First-principles data

| Crystal | System | Theory | Remark | Result |
|---|---|---|---|---|
| the aqueous cleavage of the Si-O bond of SiF3-OB(OH)2 (a cluster model of borosilicate glass) by HF2⁻ | 3 further explicit waters, etchant at 1 mol/L, a second alternative to the lowest path found, associative path | ωB97M-V/C-PCM//B3LYP-D4 | this method missed its lab check; rough, as a constrained structure stands in for a saddle | activation free energy at 25 °C (largest rise from the reactants or any earlier minimum) 22.6 kJ mol⁻¹ |
| rupture of the Si–N linkage of SiF<sub>3</sub>-NHSiH<sub>3</sub>, a molecular model of silicon nitride, by HF together with H<sub>3</sub>PO<sub>4</sub> in aqueous medium | 3 further explicit waters, etchant at 1 mol/L, its parts already together, an alternative to the lowest path found, associative path | LC-ωPBE-D3(BJ)/SMD//B3LYP-D4 | this method missed its lab check; rough, as a constrained structure stands in for a saddle; the vibrations don't confirm a saddle; ωB97M-V's Si-N barriers are far below those from measured etch rates | activation free energy at 25 °C (largest rise from the reactants or any earlier minimum) 58.9 kJ mol⁻¹ |
| the aqueous oxidation of the Ge-Si bond of GeH(SiH3)(OH)-SiH3 (a cluster model of SiGe) by peracetic acid | 3 further explicit waters, etchant at 1 mol/L, multistep oxidation | LC-ωPBE-D3(BJ)/SMD//B3LYP-D4 | this method missed its lab check; ωB97M-V's barriers for Ge and SiGe are far above those from measured etch rates | activation free energy at 25 °C (largest rise from the reactants or any earlier minimum) 94.9 kJ mol⁻¹; log₁₀(k<sub>TST</sub>/s⁻¹) per bond (25 °C, [etchant] = 1 M) -3.8 |
| hydrolytic Si–O bond scission by H<sub>3</sub>O⁺ in aqueous acid for silicon oxynitride modeled as the Si(NH<sub>2</sub>)<sub>2</sub>(OH)-OSiH<sub>3</sub> cluster | 3 further explicit waters, etchant at 1 mol/L, associative path | ωB97M-V/SMD//B3LYP-D4 | this method missed its lab check; probably overstates the barrier, as another protonated group would leave first | activation free energy at 25 °C (largest rise from the reactants or any earlier minimum) 56.2 kJ mol⁻¹; log₁₀(k<sub>TST</sub>/s⁻¹) per bond (25 °C, [etchant] = 1 M) 2.9 |
| cleavage of the Si–O bond by H<sub>2</sub>O<sub>2</sub> (O–O bond retained) in water for the Si(OSiH<sub>3</sub>)<sub>2</sub>(OH)-OSiH<sub>3</sub> cluster model of SiO<sub>2</sub> | 3 further explicit waters, etchant at 1 mol/L, associative path | PBE0-D3(BJ)/SMD//B3LYP-D4 | this method missed its lab check | activation free energy at 25 °C (largest rise from the reactants or any earlier minimum) 91.5 kJ mol⁻¹; log₁₀(k<sub>TST</sub>/s⁻¹) per bond (25 °C, [etchant] = 1 M) -3.2 |
| HO<sub>2</sub>⁻-induced Al–O scission in Al(OH)<sub>2</sub>(H<sub>2</sub>O)-OAl(OH)<sub>2</sub>(H<sub>2</sub>O) (a cluster mimicking Al<sub>2</sub>O<sub>3</sub>) in aqueous medium via a pathway that preserves the reagent's O–O bond | 3 further explicit waters, etchant at 1 mol/L, a path on which the metal first binds the new group | ωB97M-V/SMD//B3LYP-D4 | this method missed its lab check; the metal has fewer neighbors than in many solids, so may react far more easily than its film; the metal may hold too few waters; ωB97M-V's barriers on metals are below measured ones; forms with a further bridge, which can be much lower, were left out | activation free energy at 25 °C (largest rise from the reactants or any earlier minimum) 49.1 kJ mol⁻¹; log₁₀(k<sub>TST</sub>/s⁻¹) per bond (25 °C, [etchant] = 1 M) 4.2 |
| H<sub>3</sub>PO<sub>4</sub>-aided reaction of Si(NH<sub>2</sub>)<sub>2</sub>F-NHSiH<sub>3</sub> (SiN cluster model) with liquid water to break the Si-N bond | 3 further explicit waters, etchant at 1 mol/L, associative path | ωB97M-V/SMD//B3LYP-D4 | this method missed its lab check; probably overstates the barrier, as another protonated group would leave first; ωB97M-V's Si-N barriers are far below those from measured etch rates | largest free energy barrier at 25 °C measured from the reactants or any preceding on- or off-pathway minimum 89.9 kJ mol⁻¹; log₁₀(k<sub>TST</sub>/s⁻¹) per bond (25 °C, [etchant] = 1 M) -3.0 |
| the aqueous cleavage of the Si-N bond of Si(NH2)F2-NHSiH3 (a cluster model of silicon nitride) by F⁻ | 3 further explicit waters, etchant at 1 mol/L, an alternative to the lowest path found, associative path | PBE0-D3(BJ)/SMD//B3LYP-D4 | this method missed its lab check; ωB97M-V's Si-N barriers are far below those from measured etch rates | activation free energy at 25 °C (largest rise from the reactants or any earlier minimum) 62.9 kJ mol⁻¹ |
| Si-Si scission by F⁻(aq) (Si model cluster: Si(SiH<sub>3</sub>)<sub>2</sub>(OH)-SiH<sub>3</sub>) | 6 further explicit waters, etchant at 1 mol/L, associative path | PBE0-D3(BJ)/SMD//B3LYP-D4 | this method missed its lab check; rough, as its top isn't a saddle | activation free energy at 25 °C (largest rise from the reactants or any earlier minimum) 69.6 kJ mol⁻¹; log₁₀(k<sub>TST</sub>/s⁻¹) per bond (25 °C, [etchant] = 1 M) 0.6 |
| the aqueous cleavage of the Si-O bond of Si(NH2)2(OH)-OSiH3 (a cluster model of silicon oxynitride) by water | 3 further explicit waters, in pure water, associative path | DLPNO-CCSD(T)/CBS//B3LYP-D4 plus ωB97M-V/SMD solvation | this method missed its lab check; probably overstates the barrier, as another protonated group would leave first | largest free energy barrier at 25 °C measured from the reactants or any preceding on- or off-pathway minimum 75.9 kJ mol⁻¹; base-10 logarithm of the per-bond Eyring rate (s⁻¹) in neat water at 25 °C -0.5 |
| reaction in which HF, acting with the H<sub>3</sub>O⁺ cation, splits the Al–O bond of Al(OH)<sub>2</sub>(H<sub>2</sub>O)–OSi(OH)<sub>3</sub> (a cluster model of aluminum silicate) in water | 3 further explicit waters, etchant at 1 mol/L, its parts already together, a path on which the metal first binds the new group | ωB97M-V/C-PCM//B3LYP-D4 | this method missed its lab check; the metal has fewer neighbors than in many solids, so may react far more easily than its film; the metal may hold too few waters; ωB97M-V's barriers on metals are below measured ones; forms with a further bridge, which can be much lower, were left out | activation free energy at 25 °C (largest rise from the reactants or any earlier minimum) 91.1 kJ mol⁻¹; log10 of the reaction rate per bond in 1/s from the Eyring equation at 25 °C with the preassociated etchant complex at 1 M -3.2 |
| aqueous oxidation of the Si-Si bond of SiH(SiH3)2-SiH3 (a cluster model of silicon) by H2O2 with F⁻ | 3 further explicit waters, etchant at 1 mol/L, its parts already together, multistep oxidation | LC-ωPBE-D3(BJ)/SMD//B3LYP-D4 | this method missed its lab check | activation free energy at 25 °C (largest rise from the reactants or any earlier minimum) 134.9 kJ mol⁻¹; log10 of the reaction rate per bond in 1/s from the Eyring equation at 25 °C with the preassociated etchant complex at 1 M -10.8 |
| aqueous-phase rupture of the Si–O linkage in Si(OH)<sub>2</sub>F-OSi(OH)<sub>3</sub>, a cluster mimicking SiO<sub>2</sub>, by HF<sub>2</sub>⁻ in the presence of NH<sub>4</sub>⁺ | 3 further explicit waters, etchant at 1 mol/L, its parts already together, an alternative to the lowest path found, associative path | PBE0-D3(BJ)/SMD//B3LYP-D4 | this method missed its lab check | activation free energy at 25 °C (largest rise from the reactants or any earlier minimum) 47.0 kJ mol⁻¹ |
| H<sub>2</sub>SO<sub>4</sub> attack on a Sn(OH)<sub>3</sub>-OSn(OH)<sub>3</sub> cluster representing SnO<sub>2</sub> with Sn–O bond rupture in aqueous medium | 3 further explicit waters, etchant at 1 mol/L, its parts already together, a path on which the metal first binds the new group | PBE0-D3(BJ)/SMD//B3LYP-D4 | this method missed its lab check; the metal has fewer neighbors than in many solids, so may react far more easily than its film; the metal may hold too few waters; ωB97M-V's barriers on metals are below measured ones; forms with a further bridge, which can be much lower, were left out | activation free energy at 25 °C (largest rise from the reactants or any earlier minimum) 48.2 kJ mol⁻¹; log10 of the reaction rate per bond in 1/s from the Eyring equation at 25 °C with the preassociated etchant complex at 1 M 4.3 |
| aqueous cleavage of the Si-H bond of SiH(SiH3)2-H (a cluster model of silicon) by HF2⁻ with NH4⁺ | 3 further explicit waters, etchant at 1 mol/L, its parts already together, associative path | LC-ωPBE-D3(BJ)/SMD//B3LYP-D4 | this method missed its lab check | activation free energy at 25 °C (largest rise from the reactants or any earlier minimum) 87.7 kJ mol⁻¹; log10 of the reaction rate per bond in 1/s from the Eyring equation at 25 °C with the preassociated etchant complex at 1 M -2.6 |
| the aqueous cleavage of the Ga-N bond of Ga(OH)2(H2O)-NH2 (a cluster model of GaN) by HBr | 3 further explicit waters, etchant at 1 mol/L, its parts already together, a path on which the metal first binds the new group | LC-ωPBE-D3(BJ)/SMD//B3LYP-D4 | this method missed its lab check; the metal has fewer neighbors than in many solids, so may react far more easily than its film; the metal may hold too few waters; ωB97M-V's barriers on metals are below measured ones | activation free energy at 25 °C (largest rise from the reactants or any earlier minimum) 43.8 kJ mol⁻¹; log10 of the reaction rate per bond in 1/s from the Eyring equation at 25 °C with the preassociated etchant complex at 1 M 5.1 |